Calculations on (cyclopentadienyl)tris(dimethylamido)hafnium adsorbed on a full inhibitor layer of butyltrihydroxysilane (bound by Si(nBu)(OH)3 + H* → SiC4H11O2* + H2O; 2.8 per nm²) on a-SiO2 slab with 4.1 surface OH per nm² (in-plane cell area 1.45 nm²) with transition-state theory on rev-vdW-DF2//r2SCAN+rVV10 (remark: not checked against measurements; one patch of a glass that a learned potential made; the slab has a lower form; with estimated vibrations) yield a kB T² d ln k_des/dT for molecular desorption at 250 °C of 0.76 eV, a base-10 logarithm of the rate constant for desorption of the intact molecule in s⁻¹ at 150 °C of 10.0, a base-10 logarithm of the rate constant for desorption of the intact molecule in s⁻¹ at 250 °C of 11.8 and a base-10 logarithm of the rate constant for desorption of the intact molecule in s⁻¹ at 350 °C of 12.9.
With harmonic transition-state theory on rev-vdW-DF2, we obtain for the reaction SiH4* → SiH3* + H* on Mo(110) precovered with 10.7 F per nm² (1.12 nm² cell) (remark: this method missed its lab check on clean surfaces' barriers; the layer has a lower arrangement that the search missed; the layer rearranges into a higher form than its reference, and a lower one may exist) a log10 of the reactive uptake coefficient at 300 °C, excluding site blocking by the layer of 0.0.
With r2SCAN+rVV10//rev-vdW-DF2, we obtain for orthorhombic rhodium silicide(001) surface in Pnma (outer planes as cut: Si/Rh/Rh/Si at depths of 0.0/0.9/1.5/2.5 Å, axes: 5.6 × 3.1 × 6.4 Å) (remark: not checked against measurements) an electron work function of 4.9 eV.
Calculations on tetragonal Zr4CuP in P4/mcc (relaxed using the r2SCAN functional) with DFT-PBEsol yield an areal ballistic conductance for transport normal to the (001) plane of 0.535 ×10¹⁵ S/m², an areal ballistic conductance for transport normal to the (100) plane of 0.388 ×10¹⁵ S/m², an areal ballistic conductance for transport normal to the (110) plane of 0.397 ×10¹⁵ S/m², an areal ballistic conductance for transport normal to the (101) plane of 0.499 ×10¹⁵ S/m² and an areal ballistic conductance for transport normal to the (111) plane of 0.482 ×10¹⁵ S/m².
Calculations on the unimolecular gas-phase decomposition of FeBr(CO)3 to FeBr(CO)2 + CO with ωB97M-V//ωB97X-D3(BJ) (remark: not checked against measurements; a ground state's spin is unsure) yield a bond strength (BDE, 0 K) of 0.54 eV.
With DFT-r2SCAN, we obtain for Cl occupying Sc sites at the coincidence-lattice interface of Al3Sc(111) against Ta-terminated TaN(0001) (WC structure) (lowest-energy site, one solute atom per 0.87 nm², 1:4 surface unit cell match, twist angle 0°, TaN strain -1.6% and -1.6%) (remark: an idealized interface, with no sites tried inside the TaN) a d_min(Cl-Ta) at the Cl solute of 2.42 Å, a d_min(Cl-Al) at the Cl solute of 3.00 Å, a d_min(Cl-N) at the Cl solute of 3.18 Å and a Voronoi atomic volume of segregated Cl of 17.1 Å3.
With DFT-r2SCAN, we obtain for an O atom (bonded to 1 In and 2 Ga; 2.92 Å from the defect) at interstitial H (charge -1; as H on metal; nearest metals Ga at 1.7 Å, In at 2.3 Å, Ga at 2.5 Å, Ga at 2.6 Å and Zn at 3.1 Å) in amorphous phase of InGaZnO4 (270 K/ps quench) (remark: not checked against measurements; a learned potential made the glass; usually not the lowest form at this charge; without the cell's charged background, about 0.2 eV higher per unit of positive charge; with the core hole its sign may differ) an O 1s binding energy shift in the initial-state approximation, relative to the O mean in the pristine film of 0.01 eV and an initial-state O 1s core-level binding energy shift relative to the same atom in the defect-free structure of 0.13 eV.
With r2SCAN+rVV10, we obtain for O3 on anatase TiO2(101) with a fluorinated surface of 5.2 terminal F and 5.2 bridging F per nm² (0.86 intact molecules per nm²) a net charge of the adsorbed species by Bader partitioning of 0.01 e and a vacuum level shift upon adsorption of -0.19 eV.